compound & functional & remark & result \\
\hline
C2/c Nb2O5(100) on I-42d AgAlTe2(101) & r2SCAN+rVV10 with HSE06 band edges & - & ΔEv (Nb2O5 relative to AgAlTe2) -3.55 eV; ΔEc (Nb2O5 relative to AgAlTe2) -1.40 eV \\
R-3m RbErO2(10-11) on P4mm BaTiO3(110) & r2SCAN+rVV10 with HSE06 band edges & 4f levels left out & ΔEv (RbErO2 relative to BaTiO3) -0.548 eV; ΔEc (RbErO2 relative to BaTiO3) 1.26 eV \\
monoclinic Bi2In4S9(001)/cubic ZnSe(110) & r2SCAN+rVV10 with HSE06 band edges & - & ΔEv (Bi2In4S9 relative to ZnSe) -0.448 eV; ΔEc (Bi2In4S9 relative to ZnSe) -0.485 eV \\
wolframite-type InNbO4(010)/orthorhombic Sr2Ge(100) & r2SCAN+rVV10 with HSE06 band edges & - & ΔEv (InNbO4 relative to Sr2Ge) -3.87 eV; ΔEc (InNbO4 relative to Sr2Ge) 0.216 eV \\
tetragonal Ga2AsP(001) [zincblende (100)]/orthorhombic Cs2S3(010) & r2SCAN+rVV10 with HSE06 band edges & - & ΔEv (Ga2AsP relative to Cs2S3) 0.585 eV; ΔEc (Ga2AsP relative to Cs2S3) -0.0723 eV \\
trigonal GaPO4(10-10)/rhombohedral ZnPtF6(01-12) & r2SCAN+rVV10 with HSE06 band edges & - & ΔEv (GaPO4 relative to ZnPtF6) -0.761 eV; ΔEc (GaPO4 relative to ZnPtF6) 1.68 eV \\
rhombohedral RbHoS2(10-14)/cubic PbS(110) & r2SCAN+rVV10 with HSE06 band edges & 4f levels left out & ΔEv (RbHoS2 relative to PbS) -1.27 eV; ΔEc (RbHoS2 relative to PbS) 1.44 eV \\
I4/mmm Ca4As2O(001) on Pnma MgB4(101) & r2SCAN+rVV10 with HSE06 band edges & - & ΔEv (Ca4As2O relative to MgB4) -1.54 eV; ΔEc (Ca4As2O relative to MgB4) -0.350 eV \\
cubic Xe(100)/trigonal CaMg2N2(0001) & r2SCAN+rVV10 with HSE06 band edges & - & ΔEv (Xe relative to CaMg2N2) -4.64 eV; ΔEc (Xe relative to CaMg2N2) -0.978 eV \\
P63/mmc WSe2(0001) on F-43m GaN(111)A & r2SCAN+rVV10 with HSE06 band edges & - & ΔEv (WSe2 relative to GaN) 0.634 eV; ΔEc (WSe2 relative to GaN) -0.955 eV \\
tetragonal SrHBr(001)/cubic BaZrO3(100) & r2SCAN+rVV10 with HSE06 band edges & - & ΔEv (SrHBr relative to BaZrO3) -0.997 eV; ΔEc (SrHBr relative to BaZrO3) -0.900 eV \\
F-43m InSb(110) on I-42d CuInTe2(110) & r2SCAN+rVV10 with HSE06 band edges & - & ΔEv (InSb relative to CuInTe2) 0.384 eV; ΔEc (InSb relative to CuInTe2) -0.358 eV \\
rhombohedral Al2O3(01-12)/cubic RbBr(110) & r2SCAN+rVV10 with HSE06 band edges & - & ΔEv (Al2O3 relative to RbBr) -0.757 eV; ΔEc (Al2O3 relative to RbBr) 2.08 eV \\
orthorhombic LaLuO3(100)/tetragonal Cu2CdSiTe4(110) & r2SCAN+rVV10 with HSE06 band edges & - & ΔEv (LaLuO3 relative to Cu2CdSiTe4) -1.87 eV; ΔEc (LaLuO3 relative to Cu2CdSiTe4) 3.55 eV \\
cubic PbS(100)/cubic AgSbF6(100) & r2SCAN+rVV10 with HSE06 band edges & - & ΔEv (PbS relative to AgSbF6) 2.81 eV; ΔEc (PbS relative to AgSbF6) -0.0842 eV \\
cubic BaZrO3(100)/PbFCl-type NdSF(001) & r2SCAN+rVV10 with HSE06 band edges & 4f levels left out & ΔEv (BaZrO3 relative to NdSF) -1.71 eV; ΔEc (BaZrO3 relative to NdSF) 0.919 eV \\
F-43m BeTe(110) on I4/mmm Ba2ZnN2(101), fit 3 & r2SCAN+rVV10 with HSE06 band edges & - & ΔEv (BeTe relative to Ba2ZnN2) -1.46 eV; ΔEc (BeTe relative to Ba2ZnN2) -0.264 eV \\
monoclinic As2Te3(001)/cubic MgSe(100) & r2SCAN+rVV10 with HSE06 band edges & - & ΔEv (As2Te3 relative to MgSe) 0.582 eV; ΔEc (As2Te3 relative to MgSe) -1.29 eV \\
Pbam PbZrO3(001) on F-43m GaAs(110) & r2SCAN+rVV10 with HSE06 band edges & - & ΔEv (PbZrO3 relative to GaAs) -2.43 eV; ΔEc (PbZrO3 relative to GaAs) -0.197 eV \\
trigonal TiS2(0001)/cubic KMnF3(111) & r2SCAN+rVV10 with HSE06 band edges & - & ΔEv (TiS2 relative to KMnF3) 0.978 eV; ΔEc (TiS2 relative to KMnF3) -3.48 eV \\
SiO2(101) [P41212]/rhombohedral Al2O3(0001), lattice match 2 & r2SCAN+rVV10 with HSE06 band edges & - & ΔEv (SiO2 relative to Al2O3) -0.538 eV; ΔEc (SiO2 relative to Al2O3) -1.18 eV \\
tetragonal KAgO(110)/TiO2(101) [P42/mnm] & r2SCAN+rVV10 with HSE06 band edges & - & ΔEv (KAgO relative to TiO2) -0.435 eV; ΔEc (KAgO relative to TiO2) -0.850 eV \\
stannite-type Ag2ZnSnS4(001)/orthorhombic AlInN2(010) [wurtzite (10-10)] & r2SCAN+rVV10 with HSE06 band edges & - & ΔEv (Ag2ZnSnS4 relative to AlInN2) 0.477 eV; ΔEc (Ag2ZnSnS4 relative to AlInN2) -0.713 eV \\
rhombohedral Ba3As2O8(01-12)/cubic Si(100), lattice match 2 & r2SCAN+rVV10 with HSE06 band edges & - & ΔEv (Ba3As2O8 relative to Si) -3.63 eV; ΔEc (Ba3As2O8 relative to Si) 1.52 eV \\